Relaxed structures from a DFT study of interstitial H near the interface of Al2SiO5 on GaN(0001)

They can include metastable forms and reference structures, such as a clean host or a free molecule. Learned potentials proposed many of the starting structures, and made any amorphous part.

A periodic cell (Al60Ga150H9N150O152Si30, charge -1), relaxed in HSE06:
551
Lattice="11.037 11.47 0 -11.92 11.47 0 0.5053 -0.5656 23.5528" pbc="T T T"
N -0.291 4.739 -0.001
N 4.947 6.309 0.02
N -4.249 8.57 0.038
N -10.468 10.137 0.041
N -8.327 12.405 0.025
N 3.142 12.404 0.045
N 0.481 1.666 0.069
N 2.7 3.977 0.117
N -3.395 5.542 0.075
N -1.195 7.839 0.098
N 7.235 8.613 0.057
N 0.98 10.139 0.071
N -2.106 10.86 0.083
N 9.389 10.879 0.078
N 0.024 13.138 0.084
N 2.26 15.434 0.091
N -3.85 17.03 0.088
N -1.63 19.326 0.076
Ga -7.838 7.551 0.491
Ga -5.62 9.836 0.522
Ga -3.473 12.188 0.474
Ga 8.029 12.211 0.481
Ga -6.519 12.963 0.456
Ga 4.94 12.972 0.503
Ga -4.347 15.204 0.544
Ga 7.143 15.193 0.53
Ga -1.609 6.004 0.64
Ga -4.788 6.805 0.627
Ga 3.621 7.557 0.563
Ga 5.845 9.839 0.57
Ga -8.642 10.562 0.574
Ga 2.804 10.57 0.611
Ga -1.235 14.484 0.65
Ga -7.414 16.006 0.612
Ga 4.071 15.982 0.574
Ga 0.98 16.774 0.617
Ga -2.043 17.477 0.603
Ga -5.232 18.303 0.629
Ga -0.785 2.995 0.651
Ga 1.425 5.308 0.662
Ga 0.579 8.337 0.691
Ga -2.559 9.072 0.722
Ga -11.798 11.381 0.712
Ga -0.348 11.385 0.732
Ga -9.667 13.668 0.696
Ga 1.797 13.67 0.698
Ga 0.155 19.805 0.656
Ga -2.984 20.559 0.72
N -3.878 3.738 2.51
N -7.858 7.569 2.51
N -5.63 9.878 2.507
N 5.842 9.887 2.537
N -8.714 10.62 2.542
N -3.454 12.155 2.472
N 8.03 12.168 2.471
N -6.519 12.913 2.461
N 4.952 12.921 2.486
N -4.322 15.211 2.519
N -0.788 2.98 2.599
N 1.423 5.298 2.608
N -1.658 6.037 2.592
N -4.758 6.802 2.585
N 3.606 7.572 2.561
N 0.554 8.336 2.62
N -2.541 9.096 2.642
N 2.749 10.626 2.573
N -11.82 11.381 2.631
N -0.355 11.38 2.649
N -9.624 13.664 2.622
N 1.848 13.666 2.622
N -1.232 14.453 2.597
N -7.414 15.976 2.579
N 4.071 15.969 2.55
N 0.988 16.768 2.575
N -2.095 17.512 2.565
N -5.202 18.285 2.589
N 0.124 19.807 2.589
N -2.975 20.577 2.637
Ga 0.532 1.702 3.248
Ga -2.567 2.47 3.177
Ga 2.749 3.998 3.208
Ga -0.338 4.764 3.229
Ga -3.439 5.52 3.19
Ga -6.539 6.292 3.164
Ga 4.942 6.297 3.18
Ga -1.215 7.818 3.246
Ga -4.332 8.591 3.2
Ga 7.153 8.598 3.2
Ga -7.394 9.341 3.162
Ga 4.075 9.349 3.187
Ga -10.467 10.12 3.226
Ga -2.14 10.896 3.226
Ga 9.351 10.905 3.213
Ga -5.209 11.653 3.156
Ga 6.276 11.663 3.166
Ga -8.267 12.395 3.186
Ga 3.2 12.402 3.204
Ga -3.013 13.935 3.163
Ga -6.088 14.694 3.155
Ga 5.394 14.703 3.162
Ga 2.309 15.472 3.189
Ga -0.775 16.241 3.203
Ga -3.877 16.997 3.171
Ga 1.451 18.535 3.216
Ga -1.647 19.29 3.217
Ga 1.879 7.066 3.256
Ga 0.997 10.121 3.251
Ga 0.082 13.175 3.251
N -2.555 2.466 5.136
N -6.535 6.293 5.131
N 4.94 6.293 5.14
N -7.408 9.352 5.134
N -5.205 11.647 5.127
N 6.277 11.656 5.131
N -2.998 13.928 5.125
N -6.093 14.694 5.122
N 5.393 14.703 5.126
N -0.776 16.228 5.148
N -3.879 16.994 5.13
N 0.538 1.699 5.193
N 2.737 3.988 5.165
N -0.339 4.757 5.176
N -3.436 5.524 5.152
N 1.861 7.061 5.2
N -1.219 7.828 5.194
N -4.329 8.592 5.159
N 7.149 8.597 5.152
N 4.067 9.356 5.152
N -10.49 10.126 5.175
N 0.984 10.121 5.198
N -2.121 10.886 5.176
N 9.361 10.899 5.158
N -8.288 12.4 5.151
N 3.188 12.404 5.164
N 0.095 13.165 5.198
N 2.302 15.46 5.15
N 1.431 18.532 5.165
N -1.658 19.3 5.164
Ga -4.326 15.204 5.748
Ga 0.091 -0.084 5.816
Ga 2.311 2.205 5.812
Ga -0.791 2.972 5.798
Ga -3.881 3.735 5.775
Ga 4.505 4.509 5.767
Ga 1.428 5.267 5.81
Ga -1.665 6.033 5.788
Ga -4.775 6.802 5.774
Ga 6.705 6.802 5.758
Ga -7.838 7.572 5.792
Ga 3.638 7.572 5.801
Ga 0.548 8.342 5.838
Ga -2.566 9.097 5.804
Ga 8.918 9.107 5.771
Ga -5.656 9.865 5.789
Ga 5.827 9.871 5.787
Ga -8.723 10.62 5.814
Ga 2.752 10.622 5.825
Ga -0.353 11.381 5.83
Ga -3.446 12.158 5.789
Ga 8.038 12.163 5.793
Ga -6.53 12.919 5.779
Ga 4.95 12.927 5.779
Ga 1.867 13.683 5.81
Ga -1.237 14.449 5.778
Ga 4.066 15.982 5.768
Ga 0.989 16.742 5.782
Ga -2.107 17.502 5.751
Ga 0.112 19.811 5.8
N -0.781 2.967 7.749
N -3.877 3.729 7.732
N 4.489 4.511 7.721
N -1.651 6.03 7.732
N -4.779 6.801 7.733
N 6.696 6.799 7.71
N -7.842 7.57 7.743
N 3.633 7.569 7.747
N 8.914 9.106 7.718
N -5.666 9.865 7.749
N 5.818 9.871 7.743
N -3.434 12.154 7.742
N 8.046 12.161 7.744
N -6.543 12.923 7.734
N 4.936 12.932 7.729
N -1.23 14.446 7.73
N -4.324 15.199 7.7
N 4.056 15.983 7.724
N 0.988 16.743 7.729
N -2.101 17.494 7.686
N 0.111 19.821 7.747
N 0.076 -0.084 7.775
N 2.302 2.2 7.782
N 1.43 5.268 7.76
N 0.556 8.356 7.792
N -2.564 9.088 7.763
N -8.74 10.618 7.783
N 2.742 10.617 7.792
N -0.358 11.374 7.795
N 1.859 13.678 7.781
Ga -3.432 5.532 8.317
Ga 7.151 8.581 8.349
Ga 6.27 11.665 8.348
Ga -6.102 14.721 8.338
Ga -0.775 16.232 8.347
Ga -3.876 16.999 8.285
Ga -1.675 19.286 8.302
Ga 0.53 1.692 8.415
Ga -2.538 2.468 8.39
Ga 2.746 3.992 8.406
Ga -0.331 4.745 8.374
Ga -6.545 6.283 8.398
Ga 4.934 6.282 8.387
Ga 1.88 7.054 8.394
Ga -1.216 7.816 8.372
Ga -4.343 8.587 8.386
Ga -7.423 9.334 8.44
Ga 4.066 9.33 8.43
Ga -10.516 10.135 8.431
Ga -2.135 10.868 8.417
Ga 9.346 10.871 8.413
Ga -5.209 11.655 8.355
Ga -8.29 12.394 8.421
Ga 3.193 12.396 8.408
Ga 0.075 13.169 8.388
Ga -2.991 13.944 8.361
Ga 5.375 14.72 8.36
Ga 2.302 15.48 8.393
Ga 1.432 18.526 8.37
Ga 0.984 10.137 8.474
N -3.409 5.541 10.245
N -3.86 17.009 10.207
N -1.672 19.265 10.211
N -0.314 4.726 10.324
N 4.922 6.263 10.345
N 1.882 7.049 10.329
N -1.185 7.795 10.311
N -4.366 8.583 10.342
N 7.141 8.564 10.291
N -5.203 11.678 10.287
N 6.262 11.691 10.276
N -2.976 13.962 10.322
N -6.108 14.747 10.275
N 5.368 14.737 10.308
N -0.761 16.228 10.296
N 1.422 18.527 10.301
N 0.53 1.68 10.382
N -2.517 2.476 10.356
N 2.734 3.988 10.382
N -7.439 9.316 10.407
N 4.07 9.3 10.387
N -10.555 10.159 10.415
N -2.168 10.857 10.39
N 9.307 10.861 10.387
N -8.284 12.387 10.402
N 3.191 12.389 10.379
N 0.056 13.164 10.351
N 2.287 15.484 10.365
N 4.481 17.734 10.356
N 0.976 10.166 10.491
Ga -4.33 15.265 10.836
Ga -2.107 17.511 10.833
Ga 0.065 19.789 10.85
Ga -3.878 3.777 10.851
Ga -1.643 6.013 10.867
Ga -4.774 6.772 10.888
Ga 6.711 6.77 10.858
Ga 0.568 8.318 10.945
Ga 5.848 9.876 10.903
Ga -3.469 12.191 10.949
Ga -6.5 12.949 10.906
Ga 4.959 12.939 10.927
Ga 1.837 13.68 10.883
Ga 2.292 2.198 10.981
Ga -0.754 2.97 11.036
Ga 4.499 4.509 11.023
Ga 1.425 5.29 10.965
Ga -2.573 9.021 10.998
Ga 8.916 9.015 10.969
Ga -5.668 9.898 10.975
Ga -0.437 11.408 11.04
Ga 7.998 12.167 10.967
Ga -1.225 14.483 10.971
Ga 4.049 15.978 11.042
Ga 0.971 16.781 10.98
Ga 3.627 7.521 11.107
Ga -8.753 10.591 11.063
Ga 2.813 10.595 11.114
Ga 11.035 11.407 11.073
Ga 3.156 18.992 11.088
H -2.443 8.716 12.49
H -2.778 20.192 12.465
O 6.138 10.272 12.616
O -5.119 17.843 12.637
O 0.008 19.515 12.633
O -3.896 3.781 12.696
O -1.666 5.599 12.709
O -4.649 6.36 12.665
O -5.742 10.378 12.713
O -6.364 13.387 12.72
O 1.79 13.538 12.743
O -4.317 15.299 12.684
O -2.159 17.149 12.671
O 0.91 8.177 12.765
O -3.557 12.529 12.824
O 5.024 13.253 12.796
O 3.046 18.542 12.849
O -0.423 0.387 12.909
O 2.335 2.075 12.867
O -0.289 3.089 12.919
O 4.162 4.187 12.902
O 1.174 5.449 12.861
O 3.525 7.1 12.892
O -8.858 10.408 12.884
O 3.33 10.462 12.879
O -0.844 11.832 12.886
O 7.898 12.478 12.853
O -0.828 14.626 12.867
O 3.739 15.606 12.917
O 0.739 16.876 12.882
Al -4.737 13.748 13.418
Al 6.684 13.686 13.412
Al -0.309 4.759 13.512
Al -3.287 5.414 13.47
Al 0.153 13.244 13.505
Al -0.832 16.305 13.502
Al -3.744 16.878 13.506
Al 3.425 13.662 13.584
Al -7.905 13.789 13.583
Al 0.696 1.705 13.75
Al 2.082 6.701 13.771
Al -2.427 11.583 13.867
Al 9.076 11.574 13.876
Al 1.788 17.973 13.857
O -3.464 10.075 14.001
O 8.241 9.937 14.079
Si 6.531 9.997 14.114
Si -0.192 19.96 14.129
Al 6.251 6.983 14.223
Si 0.48 8.834 14.187
Si -5.148 10.047 14.156
Al -5.105 7.012 14.274
Si -8.883 11.094 14.303
H -0.128 21.386 14.318
Si 4.183 4.795 14.437
O -1.053 9.066 14.419
Si 2.886 10.772 14.383
O 1.374 10.142 14.456
Si 3.9 16.158 14.462
O -3.334 7.068 14.56
O -5.613 8.581 14.597
O 5.938 8.599 14.623
O -10.345 11.739 14.617
O -7.804 12.291 14.553
O -3.948 18.365 14.65
O 3.014 12.343 14.657
O 5.489 5.572 14.849
O -3.08 15.888 14.814
O 5.153 17.033 14.839
O -2.844 4.53 14.894
Al -2.684 8.669 14.867
O -1.492 19.398 14.916
Al 8.746 8.408 15.009
O 0.866 19.017 14.983
O 2.905 5.6 15.093
O 0.991 7.5 15.053
O -4.852 13.818 15.098
O 6.761 13.788 15.087
O 3.734 14.644 15.115
O -7.941 14.762 15.117
O 2.552 16.865 15.105
O 6.126 11.106 15.182
O 0.333 13.159 15.166
O -0.312 5.125 15.3
O -5.484 11.071 15.325
O -0.737 16.745 15.256
O -2.226 12.149 15.448
O 0.526 2.245 15.481
O 9.427 12.059 15.467
O -8.345 10.261 15.624
O 3.587 10.267 15.837
Si -1.788 4.704 16.015
Si -2.16 16.253 16.032
Al -6.911 11.536 16.123
Al 1.007 0.723 16.293
Al -0.468 18.338 16.319
Al 0.046 6.726 16.487
O -2.902 9.168 16.464
O 8.58 9.156 16.506
Al 0.636 12.381 16.613
Si 6.283 13.846 16.571
Si -5.208 13.934 16.619
Al 5.219 11.024 16.654
Al 3.294 13.787 16.703
O -1.559 3.263 16.753
O 4.925 12.914 16.808
Al -8.397 14.074 16.835
O -1.779 6.07 16.941
O -10.793 10.509 16.862
O 0.773 10.642 16.878
O -6.69 13.2 16.855
O -1.825 14.965 16.94
O -2.33 17.624 16.917
O 1.96 3.612 17.006
Al 2.847 5.188 17.003
Al 9.087 12.812 16.957
O 1.23 14.965 17
Al 2.251 16.452 16.967
O -9.24 12.452 17.061
Al -2.521 12.482 17.055
Al 0.278 3.117 17.183
O 6.136 15.292 17.21
Al -8.953 10.569 17.287
O 2.283 12.465 17.302
O -5.163 15.389 17.259
O 0.961 17.679 17.306
O 1.474 6.258 17.424
O -0.307 8.204 17.355
Al 2.667 10.661 17.375
O 7.369 13.021 17.525
O -4.149 13.038 17.57
O -0.779 19.573 17.552
O 4.131 4.069 17.729
O 3.885 6.716 17.717
O 3.538 15.266 17.709
O 3.398 17.96 17.655
O -0.192 1.304 17.761
O 6.685 6.796 17.769
O 6.525 10.116 17.807
Al -0.288 14.74 17.759
O -4.787 6.715 17.854
Si 0.4 9.467 17.95
Si 8.136 9.678 17.916
O -7.276 10.748 17.85
O -0.656 12.853 17.895
Si -3.231 9.491 17.969
Si -0.082 20.88 18.034
O 2.029 9.099 18.178
O -4.751 9.846 18.184
O 4.216 10.808 18.208
O -2.457 11.054 18.237
Al -3.5 18.207 18.241
O 1.566 20.516 18.196
Al -3.031 6.579 18.264
O 8.919 11.132 18.282
Al 1.916 18.755 18.385
Si -6.241 6.785 18.531
Al 2.392 7.387 18.475
Si 5.308 6.959 18.568
Al 5.077 15.469 18.582
Al -6.256 15.658 18.592
O -0.138 3.971 18.724
O -2.757 8.217 18.851
O 8.402 8.421 18.911
Al -6.225 9.872 18.978
O -2.599 5.129 19.21
O -6.734 8.178 19.248
O -0.171 10.214 19.229
Al 10.338 11.676 19.2
O 4.957 8.352 19.336
Al 5.426 10.104 19.258
Al -1.136 11.62 19.288
O -0.559 15.583 19.272
O -3.066 16.816 19.306
O -0.637 21.719 19.253
O -2.238 2.411 19.438
Al 7.139 13.166 19.385
Al -4.345 13.309 19.441
Si -1.557 3.951 19.46
O -2.715 14.054 19.482
O 5.373 5.654 19.59
O 5.784 14.247 19.633
O 4.837 16.952 19.56
O -5.714 14.366 19.652
Si -2.141 15.594 19.701
O 6.636 11.55 19.997
O 1.626 18.398 20.006
O 2.061 6.987 20.068
O -4.498 11.727 20.134
O -0.732 0.891 20.899
O -6.095 10.033 20.852
O -1.225 12.389 20.925
O -1.151 3.761 21.108
O 5.317 10.067 21.125
O 2.352 4.741 21.344
O -5.142 7.459 21.285
O -8.549 9.041 21.338
O -3.43 9.73 21.337
O -10.114 11.115 21.33
O 1.279 11.098 21.343
O 7.27 13.475 21.334
O 0.997 14.031 21.324
O -1.795 15.327 21.335
O 1.884 16.194 21.312
O -2.521 18.785 21.337
O 1.473 2.575 21.355
O -2.081 7.176 21.36
O 6.322 7.544 21.395
Al -6.865 8.443 21.44
O 2.9 9.062 21.394
O 8.022 9.86 21.372
Si -4.671 10.739 21.38
O -4.22 13.7 21.406
O -7.285 14.106 21.439
O 4.186 14.117 21.407
Al -1.975 2.15 21.47
Al -5.848 5.848 21.505
Al 5.616 5.937 21.542
O 0.369 6.04 21.53
Si 2.372 6.376 21.523
O 4.01 6.723 21.544
O 0.202 8.647 21.492
Si 6.743 10.807 21.508
Al -2.475 13.649 21.547
Si 5.826 14.408 21.495
Si -5.673 14.49 21.547
Al 0.03 15.707 21.535
O -5.275 16.041 21.544
O 6.26 15.955 21.492
O -0.111 17.528 21.496
Si 1.946 17.829 21.473
O 3.588 18.152 21.51
O -0.2 20.135 21.465
Al 4.583 8.47 21.556
Al 0.53 4.223 21.655
Al -3.549 8.039 21.686
Al 7.925 8.143 21.7
Al 0.867 0.995 21.757
Al 3.087 3.226 21.823
Si -9.941 9.6 21.819
Si 1.491 9.595 21.85
Al 0.387 12.474 21.785
Al 2.619 14.682 21.797
Si -0.597 7.293 21.899
Si -1.032 18.804 21.876
H -2.928 5.01 22.609
H -1.59 10.206 22.62
H 9.901 10.237 22.613
H -7.889 11.844 22.56
H 3.595 11.83 22.579
H -3.389 16.476 22.623
N -4.738 11.1 23.192
N 6.739 11.141 23.273
N -1.988 1.947 23.397
N 2.306 6.533 23.414
N -6.834 8.757 23.438
N -2.448 13.399 23.447
N 5.884 14.158 23.411
N 1.875 17.999 23.369
N -6.007 5.71 23.524
N 4.616 8.76 23.525
N -5.616 14.19 23.455
N -0.222 15.645 23.51
